Computed values

Ca₂CdPSb (space group No. 36)
functional: GGA-PBEsol
lowest photon energy hν with α ≥ 10 μm⁻¹: 1.738 eV
reflectance at 589 nm: 43.18 %
refractive index at 589 nm: 4.553
extinction coefficient k at 589 nm: 1.103
refractive index at 193 nm: 1.080
extinction coefficient k at 193 nm: 1.844

Sb₄SiS₈ (space group No. 216)
functional: TPSSh
lowest photon energy hν with α ≥ 10 μm⁻¹: 2.432 eV
reflectance at 589 nm: 32.83 %
refractive index at 589 nm: 3.683
extinction coefficient k at 589 nm: 0.043
refractive index at 193 nm: 1.623
extinction coefficient k at 193 nm: 2.022

delafossite CuGaO₂, vanadium atom occupying a Ga lattice site, 25% V
functional: mBEEF
lowest photon energy hν with α ≥ 10 μm⁻¹: 3.009 eV
reflectance at 589 nm: 19.05 %
refractive index at 589 nm: 2.546
extinction coefficient k at 589 nm: 0.072
refractive index at 193 nm: 1.944
extinction coefficient k at 193 nm: 1.004

LuNbO4 (space group I41/amd)
functional: DD-RSH-CAM
lowest photon energy hν with α ≥ 10 μm⁻¹: 7.903 eV
reflectance at 589 nm: 9.489 %
refractive index at 589 nm: 1.890
extinction coefficient k at 589 nm: 0.000
refractive index at 193 nm: 2.193
extinction coefficient k at 193 nm: 0.000

Mg₂AgGaSe₂S₂ (space group No. 42)
functional: TASK
lowest photon energy hν with α ≥ 10 μm⁻¹: 3.957 eV
reflectance at 589 nm: 13.54 %
refractive index at 589 nm: 2.164
extinction coefficient k at 589 nm: 0.000
refractive index at 193 nm: 2.324
extinction coefficient k at 193 nm: 0.865

Mg2SbAsSe6 (space group R3)
functional: CAM-B3LYP
lowest photon energy hν with α ≥ 10 μm⁻¹: 5.105 eV
reflectance at 589 nm: 16.49 %
refractive index at 589 nm: 2.367
extinction coefficient k at 589 nm: 0.000
refractive index at 193 nm: 2.489
extinction coefficient k at 193 nm: 0.908

Ba₃SiS₃O₂ (space group No. 35)
functional: HSE
lowest photon energy hν with α ≥ 10 μm⁻¹: 4.418 eV
reflectance at 589 nm: 11.55 %
refractive index at 589 nm: 2.029
extinction coefficient k at 589 nm: 0.000
refractive index at 193 nm: 2.308
extinction coefficient k at 193 nm: 0.671

ullmannite-type IrSbSe
functional: HSEsol
lowest photon energy hν with α ≥ 10 μm⁻¹: 2.304 eV
reflectance at 589 nm: 43.13 %
refractive index at 589 nm: 4.820
extinction coefficient k at 589 nm: 0.179
refractive index at 193 nm: 1.918
extinction coefficient k at 193 nm: 2.554

ordered MgAs₀.₅P₃.₅ (space group No. 1)
functional: r²SCAN
lowest photon energy hν with α ≥ 10 μm⁻¹: 2.389 eV
reflectance at 589 nm: 32.20 %
refractive index at 589 nm: 3.596
extinction coefficient k at 589 nm: 0.307
refractive index at 193 nm: 2.110
extinction coefficient k at 193 nm: 2.674

Cu₂HgSiSe₂Te₂ (space group No. 39)
functional: LDA
lowest photon energy hν with α ≥ 10 μm⁻¹: 1.231 eV
reflectance at 589 nm: 34.65 %
refractive index at 589 nm: 3.066
extinction coefficient k at 589 nm: 1.494
refractive index at 193 nm: 1.659
extinction coefficient k at 193 nm: 2.149

Cs2Li2TiSe4 (space group C222)
functional: HSE
lowest photon energy hν with α ≥ 10 μm⁻¹: 3.536 eV
reflectance at 589 nm: 13.75 %
refractive index at 589 nm: 2.179
extinction coefficient k at 589 nm: 0.000
refractive index at 193 nm: 2.264
extinction coefficient k at 193 nm: 1.346

tetragonal PbTiO₃
functional: mBJ
lowest photon energy hν with α ≥ 10 μm⁻¹: 3.940 eV
reflectance at 589 nm: 16.24 %
refractive index at 589 nm: 2.350
extinction coefficient k at 589 nm: 0.000
refractive index at 193 nm: 2.650
extinction coefficient k at 193 nm: 1.337
observed: refractive index = 2.75 (tetragonal, at 589 nm)